| compound | space group | system | functional | remark | result | observed |
|---|---|---|---|---|---|---|
| cubic Pt$_4$NiU | F$\bar{4}$3m | - | DFT (r2SCAN) | - | formation energy per atom -0.42 eV per atom | - |
| HgZnCdSSe2 | P1 | - | DFT (PBEsol) | doubtful: it relaxed to a cell whose proportions differ from the given one's by over 8% | Voigt–Reuss–Hill shear modulus 19.33 GPa; Young's modulus (Voigt–Reuss–Hill average) 52.25 GPa; energy relative to the composition-weighted average of HgZn$_2$SSe$_2$ and HgCd$_2$SSe$_2$ in their Cm forms 0.479 meV per atom; polycrystalline Poisson's ratio ν (Hill average) 0.352; polycrystalline longitudinal sound velocity 3.673 km/s; transverse elastic wave velocity in the polycrystal 1.756 km/s | - |
| Ca2CoSi2O7 | P-421m | Y substituting for Ca, 1 in 8 | DFT (PBEsol) | - | substitution energy E$_{sub}$ -0.17 eV | - |
| rhombohedral CuPd$_6$Ba$_2$P | R$\bar{3}$m | Zn-for-Cu substitution, 1 out of 4 | hybrid DFT (HSE06) | - | substitution energy E$_{sub}$ -0.69 eV | - |
| δ′-NbN | P6$_3$/mmc | Pb-for-Nb substitution, 1 out of 18 | DFT (r2SCAN) | - | substitution energy E$_{sub}$ 6.56 eV | - |
| monoclinic MoCa$_2$O$_5$ | C2 | (100) surface, t$_{film}$ = 8.6 Å | DFT (r2SCAN) | - | γ$_{surf}$ 1.05 J m-2 | - |
| cubic Ir$_7$Nb | Fm$\bar{3}$m | neutral Nb monovacancy, 32-atom supercell | DFT (PBEsol) | - | electronic density of states near the Fermi level (within about 0.4 eV) 0.812 states/eV per atom | - |
| hexagonal Ta$_2$Zr | P6$_3$/mmc | - | DFT (r2SCAN) | - | a-axis length 5.573 Å; c lattice constant 8.944 Å; mass density 12.51 g/cm³; mean nearest-neighbour distance 2.896 Å; separation of the closest pair of atoms 2.723 Å | - |
| SnPd$_5$Te$_2$ | - | neutral Te-on-Pd antisite defect (12-fold site) in a sheet, 32-atom supercell | SOGGA | - | vacuum work function 4.29 eV | - |
| hexagonal InTi$_4$MgC$_2$ | P$\bar{6}$m2 | Au-for-Mg substitution, 1 out of 4 | AM05 | doubtful: it includes the strain energy of another functional's geometry | substitution energy E$_{sub}$ -0.98 eV | - |
| tetragonal Bi$_2$MgCaRb$_2$ | P$\bar{4}$m2 | neutral Rb-on-Ca antisite defect, 24-atom supercell | sX-LDA | - | calculated ε(lowest unoccupied) − ε(highest occupied) 0.000 eV; net magnetic moment of the simulation cell (spin only) 1 Bohr magnetons; highest spin moment of any atom 0.136 Bohr magnetons | - |
| NbW2 | Cmmm | (010) surface, 13.5 Å film | DFT (PBEsol) | - | γ$_{surf}$ 3.08 J m-2 | - |
| HfAu5 | C2/m | (100) surface, 8.8 Å film | DFT (PBEsol) | - | γ$_{surf}$ 1.26 J m-2 | - |
| Li2CuO2 | C2/m | - | optPBE-vdW | - | highest spin moment of any atom 0.546 Bohr magnetons | Li2CuO2 (Immm): ordered moment = 0.92 μB (for Cu, very low temperature) |
| tetragonal RhV$_5$Si$_2$ | P$\bar{4}$m2 | neutral vanadium monovacancy (site 1 of 2), supercell size: 32 atoms, reference: pure elements | DFT (LDA) | doubtful: it includes the strain energy of another functional's geometry | energy of formation 2.64 eV | - |
| Nb2Se | C2/m | - | vdW-DF-cx | - | electronic density of states near the Fermi level (within about 0.4 eV) 0.614 states/eV per atom | - |